{"compound": "gas-phase reaction In(tBu)Cl2 → InHCl2 + Me2C=CH2", "method": "PBE0-D3(BJ)", "remark": "not checked against measurements", "heat of reaction at 298 K (ΔH, negative if exothermic) [kJ/mol]": 97.5, "reaction entropy at 298 K and 1 bar [J/(mol K)]": 159}
{"compound": "bare W(110)", "system": "(tert-butylimido)tris(dimethylamido)tantalum adsorbed on a full inhibitor layer of (dimethylamino)trimethylsilane (bound by SiMe3(NMe2) → SiC5H14N* + ½ H2; 2.0 per nm²), less one molecule per cell,, 1.48 nm² cell", "method": "transition-state theory on rev-vdW-DF2//r2SCAN+rVV10", "remark": "not checked against measurements; with estimated vibrations", "Arrhenius activation energy E_a,des for desorption of the intact molecule, T = 250 °C [eV]": 1.71, "common logarithm of k_des in s⁻¹ for the molecularly adsorbed species leaving intact at 150 °C": 3.4, "common logarithm of k_des in s⁻¹ for the molecularly adsorbed species leaving intact at 250 °C": 7.3, "common logarithm of k_des in s⁻¹ for the molecularly adsorbed species leaving intact at 350 °C": 9.9}
{"compound": "the gas-phase silylation Al(CH3CH(CH3)O)(CH3)2 + SiH4 → Al(CH3CH(CH3)O)(SiH3)(CH3) + CH4", "method": "transition-state theory with Eckart tunneling on PBE0-D3(BJ)//ωB97X-D3(BJ)", "remark": "not checked against measurements", "log10(k_∞/cm³ molecule⁻¹ s⁻¹) at 100 °C": -30.8, "log10(k_∞/cm³ molecule⁻¹ s⁻¹) at 200 °C": -27.3, "log10(k_∞/cm³ molecule⁻¹ s⁻¹) at 300 °C": -24.9, "log10(k_∞/cm³ molecule⁻¹ s⁻¹) at 400 °C": -23.1}
{"compound": "SiBrI* dissociation to SiBr* + I* over Si-terminated TiSi(210) (lattice constants b < c < a)", "method": "rev-vdW-DF2", "Si–I distance in the transition state, breaking bond [Å]": 3.37, "imaginary frequency of the transition state (magnitude, rigid slab) [cm-1]": 85, "q_ads(TS), net Bader charge [e]": -0.74, "ΔZPE‡ (forward) [eV]": -0.01}
{"compound": "NbCl2 adsorbate on NbSi2(10-12), Si-terminated", "method": "r2SCAN+rVV10//rev-vdW-DF2", "remark": "the same calculation in rev-vdW-DF2 missed its lab check; the surface itself rearranges", "formation energy E_f with respect to solid niobium and gaseous HCl and H2 [eV]": -3.44}
{"compound": "C2H2 adsorbed on Si-terminated NiSi2(111)", "method": "rev-vdW-DF2", "remark": "this method missed its lab check on binding energies", "harmonic free energy of adsorption at 10 Pa and 200 °C [eV]": -0.61, "harmonic free energy of adsorption at 10 Pa and 300 °C [eV]": -0.34, "harmonic free energy of adsorption at 10 Pa and 400 °C [eV]": -0.08}
{"compound": "thermal ALD of RuSi on Ru/Si-terminated CsCl-type RuSi(110) from Ru(Me-amd)2(CO)2, then SiH4", "system": "doses: 10 Pa for 2 s then 100 Pa for 10 s, with 5 s purges, Me-amd: N,N'-dimethylacetamidinate", "method": "a mean-field microkinetic model on optB88-vdW//rev-vdW-DF2 (worse than guessing on published processes)", "remark": "this model missed its lab check; growth from the precursor alone may be false; the model has no sink for the precursor's carbon, so any that stays limits growth; no growth of RuSi, with solid Si3N4 favoured; that may be false, as this functional puts deposition too far uphill", "net growth per cycle (GPC) of Ru at 100 °C [atoms/nm²]": 0.00, "net growth per cycle (GPC) of Si at 100 °C [atoms/nm²]": 0.00, "net growth per cycle (GPC) of Ru at 400 °C [atoms/nm²]": 0.12, "net growth per cycle (GPC) of Si at 400 °C [atoms/nm²]": 0.18}
{"compound": "adsorbed BF3 on Mo(321)", "method": "r2SCAN+rVV10//rev-vdW-DF2", "remark": "the same calculation in rev-vdW-DF2 missed its lab check on binding energies", "harmonic free energy of adsorption at 10 Pa and 200 °C [eV]": 0.12, "harmonic free energy of adsorption at 10 Pa and 300 °C [eV]": 0.36, "harmonic free energy of adsorption at 10 Pa and 400 °C [eV]": 0.59}
{"compound": "Cu", "space_group": "Fm-3m", "system": "substitutional Cr on the Cu site at the 1/2⟨110⟩ edge dislocation, Burgers vector 1/2⟨110⟩, line along ⟨112⟩, glide plane (111), one defect per 8.7 Å of line", "method": "DFT (PBEsol)", "remark": "the same calculation in r2SCAN missed its lab check", "binding energy to the dislocation (positive = attractive) [eV]": 0.13}
{"compound": "4-layer stack of GaS in AbbA BccB AbbA BccB stacking", "system": "sites lettered from the bottom, anions in capitals", "method": "r2SCAN+rVV10", "Δz between the facing atomic planes of layers 1 and 2 (bottom layer = 1) [Å]": 3.186, "Δz between the facing atomic planes of layers 2 and 3 (bottom layer = 1) [Å]": 3.180, "Δz between the facing atomic planes of layers 3 and 4 (bottom layer = 1) [Å]": 3.186}
{"compound": "Ta(CH3)NCl2 adsorbed on N-terminated ε-TaN(10-11)", "method": "r2SCAN+rVV10//rev-vdW-DF2", "remark": "the same calculation in rev-vdW-DF2 missed its lab check", "ΔE_f (vs. Ta(s), CH4(g), HCl(g), NH3(g), H2(g)) [eV]": -5.58}
{"compound": "uncovered monoclinic ZrO2 (-111)", "system": "etch step CH3F(g) → CH3 (on 1 O) + F (on 1 Zr) (CH3F breaking its C-F bond), 1.33 nm² cell", "method": "HSE06-D3(BJ)//r2SCAN+rVV10", "remark": "not checked against measurements", "adsorption energy of the reactant in the initial state, negative when bound [eV]": -0.67, "energy change from the separated reactants to the product [eV]": -1.93}
{"compound": "HF2⁻-mediated Si–N bond breaking in the SiF3-N(SiH3)2 cluster model of silicon nitride in water", "system": "3 further explicit waters, etchant at 1 mol/L, an alternative to the lowest path found, associative path", "method": "PBE0-D3(BJ)/SMD//B3LYP-D4", "remark": "this method missed its lab check; rough, as a constrained structure stands in for a saddle; ωB97M-V's Si-N barriers are far below those from measured etch rates", "activation free energy at 25 °C (largest rise from the reactants or any earlier minimum) [kJ/mol]": 41.7}
{"compound": "clean AlAs(110)", "system": "band of the Al-As stretch of AsH bonded to Al and C (mixed with the motion of the slab's own bonds; one mode per cell) at the reacting site after the step AsH2C(CH3)3(g) → AsHC(CH3)3* + H* (at two bonded surface atoms (bare Al and bare As)), 1.4 nm² cell", "method": "rev-vdW-DF2", "remark": "not checked against measurements; the product may have lower forms", "surface-normal component of the infrared intensity per cell [km/mol]": 5.3}
{"compound": "reactant complex of the gas-phase reaction Ru(C2H5)Cp(CO) + cyclo[NHSiH2NHSiH2] → RuH(cyclo[NSiH2NHSiH2])(C2H5)Cp(CO)", "system": "singlet; second reactant: a molecular model of a silazane ring of two Si; surface modeled: silicon nitride", "method": "ωB97X-D3(BJ)", "internuclear distance R(Ru–Si) of the additional bond between the two reactant fragments [Å]": 2.36, "Ru-Si MBO (additional reactant–reactant bond)": 0.72, "internuclear distance R(Ru–H) of the additional bond between the two reactant fragments [Å]": 1.60, "Ru-H MBO (additional reactant–reactant bond)": 0.62, "Hirshfeld group charge Q of the atoms originating from the first reactant [e]": 0.17}
{"compound": "amorphous SiO2 with 4.1 OH per nm²", "system": "reaction [C4H9O3P]H* + MoCl5 → [C4H9O3P]MoCl4* + HCl at a full inhibitor layer of butylphosphonic acid (bound by BuPO3H2 + OH* → PC4H10O3* + H2O; 3.4 per nm²), 1.45 nm² cell, gas at 10 Pa", "method": "transition-state theory on optB88-vdW//r2SCAN+rVV10", "remark": "not checked against measurements; a chelated product may be lower; an unconfirmed saddle; one patch of a glass that a learned potential made; the slab has a lower form; with estimated vibrations", "log₁₀ of the net reaction rate per surface site (s⁻¹) at 250 °C, side reactions ignored": 1.8, "log₁₀ of the net reaction rate per surface site (s⁻¹) at 400 °C, side reactions ignored": 1.3, "log₁₀ of the net reaction rate per surface site (s⁻¹) at 550 °C, side reactions ignored": 1.0}
{"compound": "amorphous form of InGaZnO4", "system": "In atom (bonded to 6 O; 3.38 Å from the defect) at an O vacancy holding one H (charge +1; as H on metal; the missing O was bonded to 1 In, 1 Ga and 1 Zn; nearest metals In at 1.9 Å, Ga at 2.3 Å, Zn at 2.4 Å, In at 2.8 Å and In at 3.4 Å)", "method": "r2SCAN meta-GGA", "remark": "not checked against measurements; a learned potential made the glass; without the cell's charged background, about 0.2 eV higher per unit of positive charge; with the core hole its sign may differ", "In 1s BE shift (initial state only) vs. mean In BE of the defect-free film [eV]": -0.02, "In 1s binding energy shift without final-state effects, relative to the same atom in the absence of the defect [eV]": 0.18}
{"compound": "CaIrIn4", "space_group": "Pmma", "system": "r2SCAN structure, axes b < c < a", "method": "r2SCAN meta-GGA", "G/A (ballistic) across (001) [×10¹⁵ S/m²]": 0.205, "G/A (ballistic) across (100) [×10¹⁵ S/m²]": 0.206, "G/A (ballistic) across (010) [×10¹⁵ S/m²]": 0.308, "G/A (ballistic) across (110) [×10¹⁵ S/m²]": 0.294, "G/A (ballistic) across (101) [×10¹⁵ S/m²]": 0.214, "G/A (ballistic) across (011) [×10¹⁵ S/m²]": 0.294}
{"compound": "acid dissociation [Zr(H3SiO4)(OH)3(H2O)2] ⇌ [Zr(H3SiO4)(OH)4(H2O)]⁻ + H⁺ in water", "system": "ligand, in any protonation state: silicate", "method": "r2SCAN-D4/SMD//B3LYP-D4 with no outer waters and a literature proton hydration energy", "remark": "the same calculation in ωB97M-V/SMD missed its lab check; the method's mean absolute error on like measurements is 4.0 log units", "−log K_a at 25 °C": 8.7}
{"compound": "gaseous RuH2(PF3)3", "system": "name: dihydridotris(trifluorophosphine)ruthenium", "method": "ωB97M-V//ωB97X-D3(BJ)", "ruthenium 4d content of the orbital vacated by vertical electron removal [%]": 91, "root-mean-square radius of the orbital emptied on vertical ionisation [Å]": 1.2}
{"compound": "initial complex formed between WOF4 and SiH2 in the gas phase en route to the insertion product WO(SiH2F)F3", "system": "singlet", "method": "PW6B95-D3(BJ)//ωB97X-D3(BJ)", "remark": "not checked against measurements", "298 K enthalpy referenced to the isolated reactants [kJ/mol]": -39.7}
{"compound": "Rh5B4", "space_group": "P6_3/mmc", "method": "RPBE//rev-vdW-DF2", "remark": "not checked against measurements; has imaginary modes", "E_form [eV atom⁻¹]": -0.38}
{"compound": "gas-phase reaction SiCl(CH3)3 + Si(OH)(OSiH3)3 → Si(OH)(CH3)3 + SiCl(OSiH3)3", "system": "second reactant: a molecular model of a lone silanol; surface modeled: silica", "method": "ωB97M-V//ωB97X-D3(BJ)", "remark": "not checked against measurements; a lower saddle may exist", "ΔH‡ (298 K, singlet path, vs. separated reactants) [kJ/mol]": 89.7}
{"compound": "dissociation of adsorbed AlH2(N(CH3)2) into adsorbed AlH(N(CH3)2) and an adsorbed H atom on the Al/Sc-terminated (111) surface of Al3Sc", "method": "optB88-vdW//rev-vdW-DF2", "remark": "the same calculation in rev-vdW-DF2 missed its lab check", "activation barrier relative to the adsorbed reactant [eV]": 0.38, "TS energy vs. gas-phase reactant [eV]": -1.68}